Computed values

r2SCAN-D4//PBE0-D3(BJ) predicts that gaseous RuF3 has an energy of the doublet relative to the quartet of 55.3 kJ/mol.